1. Ba₂LaAlO₅ (I4/mcm, #140): HSE06 hybrid DFT total magnetic moment per atom 0.00 μB per atom
2. Nb₅In (P4/mmm, #123), oxygen in an interstitial position (Oᵢ): r2SCAN meta-GGA (remark: in a cell of 24 atoms) O binding energy (one added atom) 4.02 eV, lattice volume expansion due to a single oxygen interstitial 7.5 Å³
3. KScTe₂ (R3̄m, #166), elements: metals: r2SCAN+rVV10 formation energy E_f of the most favorable swap defect between two different elements 3.09 eV
4. Ca7Mn16BeAs16 (Cm): HSE06 hybrid DFT computed band gap 1.21 eV